Computed values

compound & symmetry & theory & result \\
\hline
Li5PaS5 & C2/m & r2SCAN & m* of holes at 27° from the normal to (001) 0.75 m_0; hole mass along the b-axis 0.78 m_0; effective hole mass m$_{h}$ parallel to [10$\bar{1}$] 4.5 m_0 \\
HPC-bismuth oxide & - & r2SCAN & hole effective mass in the ab plane 4.2 m_0; c-axis hole mass m$_{h}$,c 1.1 m_0 \\
RbAgHfS3 & P21/m & r2SCAN & hole mass along the b-axis 0.48 m_0; effective hole mass m$_{h}$ parallel to [101] 1.4 m_0 \\
HgBi$_{4}$SeS$_{6}$ & C2/m & r2SCAN+rVV10 & hole mass along the b-axis 0.31 m_0; effective mass of holes in the a direction 0.44 m_0; hole effective mass perpendicular to the ab plane 3.0 m_0 \\
NiSi$_{64}$ & R$\bar{3}$m & r2SCAN & hole effective mass in the ab plane 0.25 m_0; c-axis hole mass m$_{h}$,c 1.0 m_0 \\
C$_{10}$H$_{7}$Br$_{5}$O & P$\bar{1}$ & r2SCAN+rVV10 & hole band mass in a direction inclined at 16° to [001] 2.5 m_0; hole effective mass at 23° from the normal to the ac plane 8.1 m_0 \\
C$_{30}$H$_{22}$N$_{4}$O$_{8}$ & P$\bar{1}$ & r2SCAN+rVV10 & effective hole mass along a direction 5° from the a axis 10 m_0; m* of holes at 19° from the normal to (001) 21 m_0 \\
HgK$_{2}$O$_{2}$ & I4/mmm & r2SCAN & hole effective mass in the ab plane 3.1 m_0 \\
V$_{2}$NpRbO$_{8}$ & C2/m & r2SCAN & hole mass along the b-axis 20 m_0 \\
SrGaPuO5 & C2/c & r2SCAN & hole band mass in a direction inclined at 3° to [001] 2.0 m_0; hole effective mass at 3° from the normal to the bc plane 3.7 m_0 \\
PuLiH$_{2}$Cl$_{8}$ & P$\bar{1}$ & r2SCAN+rVV10 & effective mass of holes in the a direction 3.4 m_0 \\
CoPuF6 & R-3 & r2SCAN+U & hole effective mass in the ab plane 18 m_0; c-axis hole mass m$_{h}$,c 10 m_0 \\
TmPbRbBr$_{6}$ & P312 & r2SCAN+rVV10 & hole effective mass in the ab plane 6.3 m_0; c-axis hole mass m$_{h}$,c 6.7 m_0 \\
SnCuSbO$_{6}$ & P4$_{2}$nm & r2SCAN & hole effective mass in the ab plane 1.6 m_0; c-axis hole mass m$_{h}$,c 1.9 m_0 \\
GaPtCuO$_{4}$ & Imma & r2SCAN & c-axis hole mass m$_{h}$,c 3.9 m_0; effective mass of holes in the a direction 5.8 m_0; hole mass along the b-axis 6.4 m_0 \\
La$_{2}$CN$_{3}$I & Cmmm & r2SCAN & c-axis hole mass m$_{h}$,c 0.77 m_0; hole mass along the b-axis 2.7 m_0; effective mass of holes in the a direction 4.8 m_0 \\
Ga$_{2}$SrP$_{2}$ & P2$_{1}$/c & r2SCAN & effective mass of holes in a direction inclined at 12° to [10$\bar{1}$] 0.77 m_0; hole mass along the b-axis 0.87 m_0; effective mass of holes in a direction inclined at 11° to [101] 0.98 m_0 \\
Ag$_{3}$Na$_{2}$KCl$_{6}$ & C2/m & r2SCAN+rVV10 & hole mass along the b-axis 1.0 m_0; c-axis hole mass m$_{h}$,c 3.4 m_0 \\
Nd(ClO4)3 & P63/m & r2SCAN & hole effective mass in the ab plane 31 m_0; c-axis hole mass m$_{h}$,c 6.6 m_0 \\
KPb2UBr8 & P2/m & r2SCAN+U & effective mass of holes in a direction inclined at 18° to [101] 22 m_0 \\
PbLi$_{2}$GeSe$_{4}$ & I$\bar{4}$2m & r2SCAN & hole effective mass in the ab plane 0.56 m_0; c-axis hole mass m$_{h}$,c 1.3 m_0 \\
Ac$_{2}$GeAt$_{2}$ & R$\bar{3}$m & r2SCAN+rVV10 & hole effective mass in the ab plane 0.60 m_0; c-axis hole mass m$_{h}$,c 12 m_0 \\
CdCaCs$_{2}$As$_{2}$ & P$\bar{4}$m2 & r2SCAN+rVV10 & hole effective mass in the ab plane 0.95 m_0; c-axis hole mass m$_{h}$,c 3.5 m_0 \\
CoCaRbBr$_{5}$ & C2/c & r2SCAN+U+rVV10 & hole effective mass at 5° from the normal to the bc plane 5.5 m_0; hole mass along the b-axis 13 m_0; hole band mass in a direction inclined at 5° to [001] 13 m_0 \\